Fe₈Sn intermetallic (space group R3̄) | DFT-r2SCAN | E_form: 0.02 eV/atom
mercury indium antimonide (HgInSb₂) (space group R3̄m) | r2SCAN+rVV10 | E_form: 0.06 eV/atom
zinc beryllium selenide (ZnBe₂Se₃) (space group P6₁) | r2SCAN+rVV10 | E_form: -0.89 eV/atom
lanthanum hafnium oxide (La₂HfO₅) (space group C2/c) | DFT-r2SCAN | E_form: -3.77 eV/atom
cobalt palladium boride (Co₁₃Pd₄B₂) (space group Cmmm) | DFT-r2SCAN | E_form: 0.07 eV/atom
Ni4Pd (space group Immm) | r2SCAN+rVV10 | E_form: 0.04 eV/atom
InGeSi (space group I41md) | DFT-r2SCAN | E_form: 0.18 eV/atom
lanthanum yttrium magnesium oxide (LaYMgO₄) (space group P2₁/c) | DFT-r2SCAN | E_form: -3.46 eV/atom
indium molybdenum oxide (In₃Mo₈O₈) (space group P6₃/m) | DFT-r2SCAN | E_form: -1.28 eV/atom
ordered Ba₀.₅Ca₀.₅PbSn (space group R3̄m) | DFT-r2SCAN | E_form: -0.55 eV/atom
MoO₇Y₂ (space group P2/c) | r2SCAN+rVV10 | E_form: -2.84 eV/atom
copper indium silicide (CuIn₃Si₂) (space group Pmc2₁), nonmagnetic calculation | DFT-r2SCAN | E_form: 0.02 eV/atom
silver rhodium hafnium oxide (Ag₃RhHfO₅) (space group P1̄) | DFT-r2SCAN | E_form: -1.43 eV/atom
SrAl₃ intermetallic (space group Cmcm) | DFT-r2SCAN | E_form: -0.27 eV/atom
aluminum hafnium nitride (Al₂Hf₃N₅) (space group P3m1) | DFT-r2SCAN | E_form: -1.56 eV/atom
F₂O₂Te (space group P2₁/c) | r2SCANh | E_form: -1.52 eV/atom